Computed values

Compound	Space group	Method	Remark	Result
C₆Cl₄O₂	P2₁/c, No. 14	r2SCAN+rVV10	doubtful	hole mass (harmonic mean over directions) 2.457 m_e
Cs3SbO4	Imm2	PBEsol+D3	doubtful: it includes the strain energy of another functional's geometry	energy of formation -1.67 eV per atom